DFT results

W<sub>10</sub>CuAg (space group #71)
functional: DFT-PBEsol
bulk modulus: 281 GPa

Ba<sub>2</sub>Pd (space group #139)
functional: DFT-HSE06
bulk modulus: 18 GPa

KNaTl2Cl4 (space group P2/m)
functional: DFT-PBEsol
bulk modulus: 22 GPa

CaCd3Ru2Zn6 (space group R3m)
functional: DFT-PBEsol
bulk modulus: 104 GPa

V<sub>2</sub>CrCo<sub>6</sub>Al<sub>3</sub> (space group #71)
functional: DFT-PBEsol
bulk modulus: 215 GPa

BaSm2O3 (space group P-3m1)
functional: MACE-MPA-0 (machine-learned potential)
bulk modulus: 104 GPa

Ti2Nb3Fe (space group R-3m)
functional: PET-OMat-S (machine-learned potential)
bulk modulus: 158 GPa

BaCaAgAu2 (space group I-4m2)
functional: PET-OMAD-S (machine-learned potential)
bulk modulus: 50 GPa